Simulation summary

BeSiBi2 in I-42d
functional: PET-OMAD-S (machine-learned potential)
elastic constant C44: 36.73 GPa
highest zone-centre vibration of the computed cell: 470.8 cm⁻¹
Poisson's ratio (Hill average): 0.269
longitudinal speed of sound in a polycrystal: 3.557 km/s
transverse speed of sound in a polycrystal: 2.000 km/s
elastic Debye temperature: 221.5 K

LiHfPtGa in No. 216
functional: HSE06
elastic constant C44: 118.7 GPa
Poisson's ratio (Hill average): 0.272
longitudinal speed of sound in a polycrystal: 4.596 km/s
transverse speed of sound in a polycrystal: 2.572 km/s
elastic Debye temperature: 343.2 K

Ti2GaS in R3m
functional: SevenNet-l3i5 (machine-learned potential)
elastic constant C44: 69.37 GPa
Poisson's ratio (Hill average): 0.351
longitudinal speed of sound in a polycrystal: 5.848 km/s
transverse speed of sound in a polycrystal: 2.800 km/s
elastic Debye temperature: 370.9 K

ScSb2O4Cl in No. 123
functional: PET-OMat-S+D3(BJ) (machine-learned potential)
elastic constant C44: 33.31 GPa
Poisson's ratio (Hill average): 0.261
longitudinal speed of sound in a polycrystal: 5.242 km/s
transverse speed of sound in a polycrystal: 2.983 km/s
elastic Debye temperature: 404.6 K